{"compound": "K2UO3S", "space_group": "Immm", "method": "HSE06 hybrid DFT", "computed band gap [eV]": 3.12}
{"compound": "HgAl4O7", "space_group": "C2/c, monoclinic", "method": "HSE06 hybrid DFT", "computed band gap [eV]": 3.89}
{"compound": "Cs5In(P2Se6)2", "space_group": "P42/m, tetragonal", "method": "HSE06 hybrid DFT", "computed band gap [eV]": 2.10}
{"compound": "LaRuH5", "space_group": "Immm, orthorhombic", "method": "HSE06 hybrid DFT", "computed band gap [eV]": 1.55}
{"compound": "C19H15FeNO3", "space_group": "P-1, triclinic", "method": "HSE06 hybrid DFT", "computed band gap [eV]": 2.63}
{"compound": "BaC2O4·H2O", "space_group": "C2/m", "method": "GW (G0W0 from r²SCAN)", "computed band gap [eV]": 6.71}
{"compound": "CuZrTiSe4", "space_group": "Imma, orthorhombic", "method": "HSE06 hybrid DFT", "computed band gap [eV]": 0.30}
{"compound": "MnFeAl", "space_group": "P4/nmm, tetragonal", "method": "r2SCAN meta-GGA", "computed band gap [eV]": 0.00}
{"compound": "Na4Pm3PuS8", "space_group": "R-3m", "method": "HSE06 hybrid DFT", "remark": "4f levels left out", "computed band gap [eV]": 2.33}
{"compound": "CsRbBe2As2", "space_group": "Cm, monoclinic", "method": "HSE06 hybrid DFT", "computed band gap [eV]": 2.24}
{"compound": "FrTa(AsO4)2", "space_group": "C2/m, monoclinic", "method": "HSE06 hybrid DFT", "computed band gap [eV]": 4.90}
{"compound": "Hf3TiSn2C2", "space_group": "P3m1, trigonal", "method": "r2SCAN meta-GGA", "computed band gap [eV]": 0.00}
{"compound": "CsBrF2", "space_group": "R-3m, rhombohedral", "method": "HSE06 hybrid DFT", "computed band gap [eV]": 4.92}
{"compound": "AgCu6VMo5O24", "space_group": "P1", "method": "r²SCAN+U", "computed band gap [eV]": 0.95}
{"compound": "C8H7CuF3N4O4S", "space_group": "Cc, monoclinic", "method": "r²SCAN+rVV10", "computed band gap [eV]": 1.90}
{"compound": "Ni4SbAs", "space_group": "Imma", "method": "HSE06 hybrid DFT", "computed band gap [eV]": 0.00}